Computed values

At the r²SCAN+rVV10 and r²SCAN level, Cs5Nb2S4Br9 [Immm] shows a frequency of the most intense Raman mode of 322 cm⁻¹, a strongest Raman peak area as % of total spectral area of 13, a Raman efficiency (strongest line) of 120 ×10⁻⁹ per cm per sr, a Raman efficiency (total) of 920 ×10⁻⁹ per cm per sr and an average high-frequency dielectric constant ε∞ of 3.44.